Within r²SCAN, GaAsS4 (space group I-4, No. 82) (constrained to the AlAsS4 lattice) is found to have a calculated bandgap energy of 2.15 eV.
Within DSH, ZnCdAt4 (space group I-4) (1 + 1 superlattice) is found to have a calculated bandgap energy of 3.24 eV.